At the HSE06 level, V_O near the a-HfO2/a-In2O3 interface (0.5 Å into the amorphous In2O3 from interface 2, at a site bonded to 1 Hf + 2 In) (remark: one site in one model; one charge is only metastable; a nearby site is lower; a lower state of another sort isn't counted; not converged with the cell's size; a lower structure may be missing; this method missed its lab check; includes rebonding) shows a vertical CTL (+1 → +2) referenced to the VBM of a-In2O3 of 1.23 eV, a reorganisation energy released in charge state +2 after vertical charge transition from +1 of 2.02 eV and a mass-weighted atomic displacement on charge capture or emission, ΔQ (+2/+1) of 24.5 amu^½ Å.